[r2SCAN+rVV10] amorphous phase of ZrSiO4, reaction Zr-O + H2O → Zr-OH + H-O of one molecule with one Zr-O bond, at one 2.23 Å bond picked as typical, with the attacked Zr bonded to 7 O, and the leaving O to 4 Zr at angles of 97°, 109° and 140° to the bond, with the molecule beside it, before it reacts (remark: a learned potential made the glass; other bonds change too): Bader charge on the attacked Zr atom = 2.73 e, leaving O Bader charge = -1.32 e, QTAIM charge of the molecule's O atom = -1.32 e, Bader charge on the transferred H atom = 0.66 e